{"compound": "initially adsorbate-free Cu(110) slab with S added at an areal density of 5.6 nm⁻²", "system": "recoil ejection of S from the surface, 0.72 nm² slab at 0 K, outermost S with 5 bonds to substrate Cu, launched at 5.351 eV along the outward normal, single run", "method": "r²SCAN molecular dynamics", "largest force drawing S back toward the surface [eV/Å]": 3.09, "displacement of S along the outward surface normal at the maximum restoring force [Å]": 1.05, "ejection angle from the surface normal as the S clears the surface [degrees]": 0, "E_kin,∥(S) on clearing the surface [eV]": 0.00, "lattice kinetic energy as the departing S atom clears the slab [eV]": 0.22, "maximum atomic displacement in the slab as the S atom clears the surface [Å]": 0.31}